TaNb5Ru6 (Immm) by r2SCAN -> elastic constant (C44) 90.4 GPa, elastic constant (C55) 108 GPa, elastic constant (C66) 80.5 GPa
Ta4 Ti2 W1 (P-1, No. 2) by r2SCAN -> mean Bader basin volume (Ti) 11.8 Å³, mean Bader basin volume (Ta) 19.4 Å³, mean Bader basin volume (W) 20.8 Å³